DFT results

Al3 Cu4 Zn1 [Pmma, #51], In substituting for Al (site 1 of 3), substitution level 1/12 by DFT-LDA => density of states N(E) averaged over approximately EF ± 0.4 eV 0.215 states/eV per atom
VIr8 [I4/mmm] by r2SCAN+SOC (remark: doubtful: it includes the strain energy of another functional's geometry) => ΔEf -0.22 eV/atom
(110)-oriented Ba2 Nb2 O7 surface [C2/m, #12], 12.4 Å thick film by hybrid DFT (HSE06) => mean nearest-neighbour (NN) spacing 1.970 Å, vertical distance between the film's topmost and bottommost nuclei 11.09 Å, min. internuclear distance 1.800 Å
Be1 Br4 Cu2 [I-42m, #121], S substituting for Br, substitution level 1/20 by r2SCAN+rVV10 => calculated largest Eg near the Fermi energy 2.256 eV, calculated energy gap between occupied and unoccupied states 0.000 eV
(010)-oriented ordered InP0.5As0.5 surface [Cm, #8], 8.5 Å thick film by hybrid DFT (HSE06) => surface energy σ 0.58 J m⁻²
Fe1 Nb2 [I4/mcm, #140] by HISS => density of states N(E) averaged over approximately EF ± 0.4 eV 0.691 states/eV per atom
Fe2IrAl3 [P4/mmm] by HSE03 => magnetic moment 0.74 μB per atom
Co3 Mn4 Ni1 [P4/mmm, #123] by DFT (PBEsol) => S-wave velocity of the polycrystalline material 3.513 km s⁻¹, ΘD (elastic) 519.6 K